Calculated properties

| formula | space group | theory | mean atomic volume [Å3/atom] |
|---|---|---|---|
| Ga2Al3BSb6 | Cm | r2SCAN meta-GGA | 27.3 |